DFT results

Pb₄Zr₂Ta₂O₁₃ (#1) by r2SCAN → strongest IR peak position 300 1/cm, integrated IR intensity (strongest peak) 4102 km/mol, total infrared intensity 31256 km/mol, wavenumber of the highest-lying longitudinal polar phonon 863 1/cm
Mn₂(PO₄)Cl (#33) by r2SCAN+U and HSE06 → strongest IR peak position 1018 1/cm, integrated IR intensity (strongest peak) 804 km/mol, total infrared intensity 4486 km/mol, wavenumber of the highest-lying longitudinal polar phonon 1104 1/cm
CaNb3O6 (Immm) by PBEsol+U → strongest IR peak position 476 1/cm, integrated IR intensity (strongest peak) 2680 km/mol, total infrared intensity 15004 km/mol, wavenumber of the highest-lying longitudinal polar phonon 690 1/cm
CaMn3(CO3)4 (R32) by r2SCAN+U and HSE06 → strongest IR peak position 1423 1/cm, integrated IR intensity (strongest peak) 10628 km/mol, total infrared intensity 16059 km/mol, wavenumber of the highest-lying longitudinal polar phonon 1591 1/cm
Mg₃MnO₄ (#139) by r2SCAN+U and HSE06 → strongest IR peak position 345 1/cm, integrated IR intensity (strongest peak) 2681 km/mol, total infrared intensity 5009 km/mol, wavenumber of the highest-lying longitudinal polar phonon 683 1/cm
Tl₃Co(NO₂)₆ (thallium(I) hexanitrocobaltate(III)) (#202) by r2SCAN+U → strongest IR peak position 1394 1/cm, integrated IR intensity (strongest peak) 5837 km/mol, total infrared intensity 10723 km/mol, wavenumber of the highest-lying longitudinal polar phonon 1431 1/cm
CH2CoO3 (R-3) by r2SCAN+U+rVV10 and HSE06 → strongest IR peak position 1597 1/cm, integrated IR intensity (strongest peak) 904 km/mol, total infrared intensity 3524 km/mol, wavenumber of the highest-lying longitudinal polar phonon 3644 1/cm
Tl₄SiS₄ (#9) by r2SCAN+rVV10 and r2SCAN → strongest IR peak position 493 1/cm, integrated IR intensity (strongest peak) 591 km/mol, total infrared intensity 3702 km/mol, wavenumber of the highest-lying longitudinal polar phonon 523 1/cm
DySBr (Pmmn) by r2SCAN+rVV10 and r2SCAN → strongest IR peak position 243 1/cm, integrated IR intensity (strongest peak) 488 km/mol, total infrared intensity 934 km/mol, wavenumber of the highest-lying longitudinal polar phonon 345 1/cm
elpasolite Cs₂NaHoCl₆ by r2SCAN+rVV10 and r2SCAN → strongest IR peak position 262 1/cm, integrated IR intensity (strongest peak) 776 km/mol, total infrared intensity 1301 km/mol, wavenumber of the highest-lying longitudinal polar phonon 296 1/cm
pyrargyrite silver orthothioantimonite (#161) by r2SCAN+rVV10 and r2SCAN → strongest IR peak position 248 1/cm, integrated IR intensity (strongest peak) 509 km/mol, total infrared intensity 1389 km/mol, wavenumber of the highest-lying longitudinal polar phonon 328 1/cm
Sr₂Ti₄O₉F₂ (#12) by r2SCAN → strongest IR peak position 451 1/cm, integrated IR intensity (strongest peak) 4030 km/mol, total infrared intensity 25959 km/mol, wavenumber of the highest-lying longitudinal polar phonon 948 1/cm